Computed values

| compound | symmetry | case | method | remark | result | expt. |
|---|---|---|---|---|---|---|
| CrMnB8 | C2/m | +1.5% biaxial strain in the (001) plane | DFT (LDA) | - | net spin moment 0.1 μB per atom | - |
| RuSi2 | Fm-3m | on the lattice of NiSi2 | DFT-PBEsol | - | mean nearest-neighbor separation 2.334 Å; ⟨d⟩ from the Ru site to its 8 NNs 2.334 Å | - |
| BaAuBi | P63/mmc | at 1 GPa | DFT-PBEsol | - | calculated bandgap energy 0.0 eV | - |
| wurtzite BP | - | - | HSE06@PBE | - | calculated bandgap energy 1.7 eV | BP (adamantine, F-43m): band gap = 2.0 eV (300 K) |
| C15 ZrMo2 | Fd-3m | - | DFT-PBE | - | density of states within about 0.2 eV of the Fermi energy 0.566 states/eV per atom | - |
| CSi2O6 | C222 | - | DFT-r2SCAN | - | calculated bandgap energy 6.5 eV | - |
| Ta2WCo9 | R3m | - | MACE-MPA-0 (machine-learned potential) | without LO-TO splitting | highest-frequency Γ mode without LO–TO splitting 280 1/cm | - |
| TaWCN | P-6 | - | DFT-PBEsol | - | volume per atom 11 A^3/atom | - |